Calculated properties

PBEsol on HSE06 geometries predicts that the vacancy-Sc pair (V_C–Sc_Si) in 4H-SiC (4H polytype, charge 0, spin 1/2, on the hexagonal site of C and the quasi-cubic site of Si, about Cs symmetry, nucleus: Si with 3 C at 1.85 to 1.90 Å, 3.23 Å from the atom with the most spin, mean of 2 alike) has a net spin on the atom (in its Voronoi cell) of 0.077 electrons.
DD-PBE0 on HSE06 geometries gives interstitial C in diamond-cubic Ge in Fd-3m (at the measured lattice, charge +1, spin 1/2, about C2v symmetry, nucleus: Ge with 1 C at 1.95 Å and 3 Ge at 2.43 to 2.55 Å, 1.95 Å from the atom with the most spin, mean of 2 alike) a net spin on the atom (in its Voronoi cell) of 0.002 electrons.
r2SCAN on HSE06 geometries predicts that Hf-site W (W_Hf) in HfO2 in Pca2_1, no. 29 (charge -3, spin 1/2, about C1 symmetry, nucleus: Hf with 7 O at 2.06 to 2.20 Å, 3.48 Å from the atom with the most spin) (remark: the electron may be partly the host's own) has a net spin on the atom (in its Voronoi cell) of 0.004 electrons.
HSE06 predicts that Ag on Si's site in zinc-blende SiGe in F-43m (an ordered alloy, charge +1, spin 1, about Cs symmetry, nucleus: Ge with 4 Si at 2.40 Å, 3.84 Å from the atom with the most spin, mean of 2 alike) has a net spin on the atom (in its Voronoi cell) of 0.034 electrons, a net s spin on the atom (in its PAW sphere) of 0.002 electrons, a net p spin on the atom (in its PAW sphere) of 0.020 electrons and a net d spin on the atom (in its PAW sphere) of 0.001 electrons.
PBEsol on HSE06 geometries predicts that Y-site Zr (Zr_Y) in C-type Y2O3 (charge 0, spin 1/2, on the Y site with 6 O at a mean 2.28 Å, about C3 symmetry, nucleus: Y with 6 O at 2.24 to 2.34 Å, 3.81 Å from the atom with the most spin, mean of 3 alike) has a net spin on the atom (in its Voronoi cell) of 0.057 electrons.
HSE06 predicts that Mg on Hf's site next to Y on Hf's site in HfZrO4 in Pc (polar orthorhombic phase, Hf and Zr in alternate (001) planes, charge 0, spin 1/2, about C1 symmetry, nucleus: Y with 7 O at 2.14 to 3.00 Å, part of the defect, 4.48 Å from the atom with the most spin) (remark: a lower, rearranged state exists) has a net spin on the atom (in its Voronoi cell) of 0.000 electrons.
DD-PBE0 on HSE06 geometries gives Ge on Al's site next to Hf on Al's site in α-Al2O3 in R-3c (charge +1, spin 1/2, about C3 symmetry, nucleus: Al with 6 O at 1.83 to 2.05 Å, 2.92 Å from the atom with the most spin, mean of 3 alike) (remark: this charge is never the stable one) a net spin on the atom (in its Voronoi cell) of -0.001 electrons.
PBEsol on HSE06 geometries predicts that the H-O pair (H_i–O_As) in GaAs (charge +1, spin 1/2, about Cs symmetry, nucleus: Ga with 4 As at 2.45 Å, 3.93 Å from the atom with the most spin, mean of 2 alike) (remark: this charge is never the stable one) has a net spin on the atom (in its Voronoi cell) of 0.021 electrons.
HSE06 predicts that Ti on Al's site next to Zr on Al's site in wurtzite AlN in P63mc (charge 0, spin 1, about Cs symmetry, nucleus: Zr with 5 N at 2.03 to 2.70 Å, part of the defect, 2.81 Å from the atom with the most spin) (remark: the ground state is unsure) has a net spin on the atom (in its Voronoi cell) of 0.396 electrons, a net s spin on the atom (in its PAW sphere) of 0.022 electrons, a net p spin on the atom (in its PAW sphere) of 0.002 electrons, a net d spin on the atom (in its PAW sphere) of 0.240 electrons and a net f spin on the atom (in its PAW sphere) of 0.002 electrons.
DD-PBE0 on HSE06 geometries predicts that Zr-site Bi (Bi_Zr) in monoclinic ZrO2 in P2_1/c, no. 14 (charge 0, spin 1/2, about C1 symmetry, nucleus: Bi with 7 O at 2.13 to 2.43 Å, part of the defect and with the most spin) (remark: this charge is never the stable one) has a net spin on the atom (in its Voronoi cell) of 0.229 electrons.
HSE06 predicts that Ti-site Mn (Mn_Ti) in rutile TiO2 in P4_2/mnm, no. 136 (charge -2, spin 5/2, about D2h symmetry, nucleus: Mn with 6 O at 2.07 to 2.11 Å, part of the defect and with the most spin) has a net spin on the atom (in its Voronoi cell) of 4.510 electrons, a net s spin on the atom (in its PAW sphere) of 0.019 electrons, a net p spin on the atom (in its PAW sphere) of 0.022 electrons and a net d spin on the atom (in its PAW sphere) of 4.433 electrons.
DD-PBE0 on HSE06 geometries gives Hf on Si's site next to Sn on Si's site in alpha-quartz SiO2 in P3221 (charge -1, spin 1/2, about C1 symmetry, nucleus: Si with 4 O at 1.59 to 1.64 Å, 3.03 Å from the atom with the most spin) (remark: a lower, rearranged state exists) a net spin on the atom (in its Voronoi cell) of 0.001 electrons.